Computed values

| Compound | Functional | Remark | Result |
|---|---|---|---|
| In (110)/CaTe (100) junction | r2SCAN+rVV10 | this method failed a lab check: work of separation | work of separation 0.447 J/m² |
| R-3m PdCoO2(0001) on Fm-3m NdSb(100), fit 2 | r2SCAN+rVV10 | - | work of separation 3.27 J/m²; shortest distance across 2.51 Å; contact potential 0.564 eV |
| Fm-3m PbF2(111) on P-3m1 Ge2Sb2Te5(0001) | r2SCAN+rVV10 | - | work of separation 0.347 J/m²; shortest distance across 3.59 Å; interface dipole 0.0901 eV |
| TiSi (001)/Ru$_7$B$_3$ (0001) junction | r2SCAN+rVV10 | - | work of separation 5.18 J/m²; shortest distance across 2.29 Å; contact potential -0.720 eV |
| CaWO$_4$ (001)/WO$_3$ (001) junction | r2SCAN+rVV10 | - | work of separation 0.690 J/m²; shortest distance across 2.23 Å; interface dipole -0.681 eV |
| MgO (100)/ZnSe (110) junction | r2SCAN+rVV10 | - | work of separation 0.281 J/m²; shortest distance across 2.95 Å; interface dipole -0.0435 eV |
| TiSb$_2$ (101)/CaO (100) junction | r2SCAN+rVV10 | this method failed a lab check: work of separation | work of separation 0.797 J/m² |
| TiCoSb (110)/YPtSb (110) junction | r2SCAN+rVV10 | - | work of separation 1.97 J/m²; shortest distance across 2.67 Å; interface dipole 0.395 eV |
| Pm-3m YMg(110) on Fm-3m Ca(100), fit 2 | r2SCAN+rVV10 | - | work of separation 1.25 J/m²; shortest distance across 3.30 Å; contact potential 0.891 eV |
| Fd-3m ZnGa2O4(100) on Fd-3m Si(100) | r2SCAN+rVV10 | - | work of separation 2.39 J/m²; shortest distance across 1.66 Å; interface dipole 1.09 eV |
| Cu (100)/Mo$_2$C (111) junction | r2SCAN+rVV10 | - | work of separation 3.66 J/m²; shortest distance across 2.06 Å; contact potential 0.529 eV |
| Fm-3m Na2S(111) on Pm-3m PbTiO3(100) | r2SCAN+rVV10 | - | work of separation 1.04 J/m²; shortest distance across 2.31 Å; interface dipole -1.30 eV |